r²SCAN+rVV10 run on bare TiO2 rutile (110) surface, surface Ti atom (bonded to 5 O, and to O of the adsorbate; 1.3 Å below the adsorbate-free surface's top heavy atom; one of 2 alike) beside reacted hexafluoroacetylacetone (enol) (split into C5HF6O2 (on Ti) and H (on O)), coverage 0.87 per nm² (remark: other products may be lower) finished: shortest Ti–O bond length = 1.93 Å, max. Ti-O bond distance = 1.96 Å, d(Ti–O_ads) = 2.04 Å